* PbSnO₃ (lead metastannate) [C2/c], neutral Pb_Sn (site 1 of 2), 40-site supercell, all Δμ = 0 relative to the elemental phases: r2SCAN+rVV10 E_f 2.93 eV
* Ba3CaMg [Cmcm], neutral Ba-on-Ca antisite, 30-atom cell, from the pure elements: PBEsol E_f 0.06 eV